Calculated properties

We ran r2SCAN meta-GGA on a self-supporting film (orientation (001), thickness 2.14 nm) of tetragonal Ru2Al3 in I4/mmm (15 atomic planes, both surfaces ending in Al 1.26 Å above the adjacent Ru plane as cut) (remark: not checked against measurements) and found that its excess energy over the bulk crystal (0 K) is 0.108 eV/atom and its excess energy per nominal surface area (0 K) is 1.37 J/m². We ran RPBE on rescaled r²SCAN geometries on an unsupported nanowire of diameter 0.47 nm with its axis along [100], made of cubic ScAl in Pm-3m (modeled as a periodic Al2Sc cell of 3 atoms) (remark: not checked against measurements; the relaxation wasn't fully converged) and found that its excess energy over the bulk crystal (0 K, surplus atoms referred to Al metal) is 1.456 eV/atom and its excess energy per nominal surface area (0 K, surplus atoms referred to Al metal) is 1.39 J/m². When an unsupported nanowire of diameter 1.36 nm with its axis along [010], made of orthorhombic PdSi in Pnma (modeled as a periodic Pd17Si17 cell of 34 atoms) is calculated with RPBE on rescaled r²SCAN geometries (remark: not checked against measurements), the excess energy over the bulk crystal (0 K) is 0.362 eV/atom and the excess energy per nominal surface area (0 K) is 1.30 J/m². We ran RPBE on rescaled r²SCAN geometries on a free-standing 1.68 nm thick (100) film of PtSi in Pnma (24 atomic layers, both faces Si-terminated and cut 0.96 Å above the next Pt layer) (remark: not checked against measurements) and found that its excess energy over the bulk crystal (0 K) is 0.142 eV/atom and its excess energy per nominal surface area (0 K) is 1.25 J/m². When a self-supporting film (orientation (001), thickness 0.73 nm) of orthorhombic ZrSi2 in Cmcm (number of atomic layers N = 4) is calculated with PBEsol on rescaled r²SCAN geometries (remark: not checked against measurements), the excess energy over the bulk crystal (0 K) is 0.490 eV/atom and the excess energy per nominal surface area (0 K) is 1.75 J/m². We ran PBEsol on rescaled r²SCAN geometries on a self-supporting film (orientation (100), thickness 1.41 nm) of cubic Mo3Si in Pm-3n (slab of 11 atomic layers ending in molybdenum/silicon planes on both sides) (remark: not checked against measurements) and found that its excess energy over the bulk crystal (0 K, surplus atoms referred to diamond Si) is 0.324 eV/atom and its excess energy per nominal surface area (0 K, surplus atoms referred to diamond Si) is 2.53 J/m². We ran r2SCAN meta-GGA on a free-standing 1.1 nm thick (110) film of Os2Al3 in I4/mmm (5 atomic layers) (remark: not checked against measurements) and found that its excess energy over the bulk crystal (0 K) is 0.366 eV/atom and its excess energy per nominal surface area (0 K) is 2.36 J/m². When an unsupported nanowire of diameter 0.42 nm with its axis along [110], made of cubic TaN in Fm-3m (modeled as a periodic Ta2N2 cell of 4 atoms) is calculated with RPBE on rescaled r²SCAN geometries (remark: not checked against measurements), the excess energy over the bulk crystal (0 K) is 1.376 eV/atom and the excess energy per nominal surface area (0 K) is 2.12 J/m². We ran DFT (PBEsol) on a self-supporting film (orientation (10-10), thickness 2.98 nm) of hexagonal Co in P6_3/mmc (28-atomic-layer slab, Co-terminated on both sides with an unrelaxed first interlayer spacing of 0.71 Å) (remark: not checked against measurements) and found that its excess energy over the bulk crystal (0 K) is 0.116 eV/atom and its excess energy per nominal surface area (0 K) is 2.69 J/m². When an unsupported nanowire of diameter 1.15 nm with its axis along [100], made of tetragonal Al3Hf in I4/mmm (D0₂₂ structure, 24 atoms per repeat, Al18Hf6) is calculated with RPBE on rescaled r²SCAN geometries (remark: not checked against measurements; partly reconstructed from the ideal cut), the excess energy over the bulk crystal (0 K) is 0.687 eV/atom and the excess energy per nominal surface area (0 K) is 1.82 J/m².